LaZnSbO in #129, mobile electrons / r2SCAN with spin–orbit coupling (remark: The undoped crystal's own electrons and holes change the coefficient by 10 μV/K or more up to 10¹⁹ per cm³ at 300 K, up to 10¹⁹ at 600 K and up to 10²⁰ at 900 K, and the second set's often at heavier doping and lower temperature too. Those values hang on the gap, and on giving electrons and holes the same relaxation time. r2SCAN can close a real gap. HSE06 gives these bands a gap of 0.36 eV) / thermopower S with 1e+18 carriers/cm³ at 600 K: -51 μV/K / thermopower S with 1e+19 carriers/cm³ at 600 K: -83 μV/K / thermopower S with 1e+20 carriers/cm³ at 600 K: -76 μV/K
Mg4P6N12Te in I-43m, electrons / HSE06 with spin–orbit coupling / thermopower S with 1e+18 carriers/cm³ at 600 K: -545 μV/K / thermopower S with 1e+19 carriers/cm³ at 600 K: -352 μV/K / thermopower S with 1e+20 carriers/cm³ at 600 K: -190 μV/K / thermopower S with 1e+21 carriers/cm³ at 600 K: -82 μV/K
LaY3S6 in #11, valence-band holes / HSE06 with spin–orbit coupling / thermopower S with 1e+18 carriers/cm³ at 600 K: 550 μV/K / thermopower S with 1e+19 carriers/cm³ at 600 K: 353 μV/K / thermopower S with 1e+20 carriers/cm³ at 600 K: 165 μV/K / thermopower S with 1e+21 carriers/cm³ at 600 K: 22 μV/K
ilmenite-type LiNbO3 in R-3, holes / HSE06 with spin–orbit coupling / thermopower S with 1e+18 carriers/cm³ at 600 K: 822 μV/K / thermopower S with 1e+19 carriers/cm³ at 600 K: 623 μV/K / thermopower S with 1e+20 carriers/cm³ at 600 K: 425 μV/K / thermopower S with 1e+21 carriers/cm³ at 600 K: 230 μV/K
CaRhIn4 in #51, mobile electrons / r2SCAN with spin–orbit coupling (remark: The undoped crystal's own electrons and holes change the coefficient by 10 μV/K or more up to 10²¹ per cm³ at 300 K, up to 10²¹ at 600 K and up to 10²¹ at 900 K, and the second set's often at heavier doping and lower temperature too. Those values, of which some even have their sign reversed, hang on the overlap, and on giving electrons and holes the same relaxation time. HSE06 gives these bands no gap) / thermopower S with 1e+18 carriers/cm³ at 600 K: 1 μV/K / thermopower S with 1e+19 carriers/cm³ at 600 K: 1 μV/K / thermopower S with 1e+20 carriers/cm³ at 600 K: 2 μV/K / thermopower S with 1e+21 carriers/cm³ at 600 K: 5 μV/K
Mg2TeO5 in C2/c, holes / HSE06 with spin–orbit coupling / thermopower S with 1e+18 carriers/cm³ at 600 K: 784 μV/K / thermopower S with 1e+19 carriers/cm³ at 600 K: 585 μV/K / thermopower S with 1e+20 carriers/cm³ at 600 K: 387 μV/K / thermopower S with 1e+21 carriers/cm³ at 600 K: 194 μV/K
Cu2MgRh4S8 in R-3m, holes / HSE06 with spin–orbit coupling / thermopower S with 1e+18 carriers/cm³ at 600 K: 786 μV/K / thermopower S with 1e+19 carriers/cm³ at 600 K: 597 μV/K / thermopower S with 1e+20 carriers/cm³ at 600 K: 398 μV/K / thermopower S with 1e+21 carriers/cm³ at 600 K: 199 μV/K
CaVSbO6 in #163, mobile electrons / HSE06 with spin–orbit coupling / thermopower S with 1e+18 carriers/cm³ at 600 K: -669 μV/K / thermopower S with 1e+19 carriers/cm³ at 600 K: -471 μV/K / thermopower S with 1e+20 carriers/cm³ at 600 K: -274 μV/K / thermopower S with 1e+21 carriers/cm³ at 600 K: -93 μV/K
ErS2 in #129, valence-band holes / r2SCAN with spin–orbit coupling (remark: The undoped crystal's own electrons and holes change the coefficient by 10 μV/K or more up to 10²⁰ per cm³ at 300 K, up to 10²¹ at 600 K and up to 10²¹ at 900 K, and the second set's often at heavier doping and lower temperature too. Those values hang on the overlap, and on giving electrons and holes the same relaxation time. r2SCAN can close a real gap) / thermopower S with 1e+18 carriers/cm³ at 600 K: 1 μV/K / thermopower S with 1e+19 carriers/cm³ at 600 K: 1 μV/K / thermopower S with 1e+20 carriers/cm³ at 600 K: 1 μV/K / thermopower S with 1e+21 carriers/cm³ at 600 K: 0 μV/K
Zn5SeS4 in P3m1, holes / HSE06 with spin–orbit coupling / thermopower S with 1e+18 carriers/cm³ at 600 K: 483 μV/K / thermopower S with 1e+19 carriers/cm³ at 600 K: 290 μV/K / thermopower S with 1e+20 carriers/cm³ at 600 K: 137 μV/K / thermopower S with 1e+21 carriers/cm³ at 600 K: 48 μV/K
Heusler YPd2Sb, mobile electrons / HSE06 with spin–orbit coupling / thermopower S with 1e+18 carriers/cm³ at 600 K: -13 μV/K / thermopower S with 1e+19 carriers/cm³ at 600 K: -13 μV/K / thermopower S with 1e+20 carriers/cm³ at 600 K: -13 μV/K / thermopower S with 1e+21 carriers/cm³ at 600 K: -14 μV/K
Ba5B4O10F2 in C2/c, electrons / HSE06 with spin–orbit coupling / thermopower S with 1e+18 carriers/cm³ at 600 K: -563 μV/K / thermopower S with 1e+19 carriers/cm³ at 600 K: -367 μV/K / thermopower S with 1e+20 carriers/cm³ at 600 K: -192 μV/K / thermopower S with 1e+21 carriers/cm³ at 600 K: -49 μV/K